Compound  Space group  Theory  Result
orthorhombic Rb₃AuGe₄  Pmmn  r²SCAN+rVV10  net spin moment 0.00 μB/atom
tetragonal KMnAs  P4/nmm  r²SCAN+rVV10  volume per atom 24.2 A^3/atom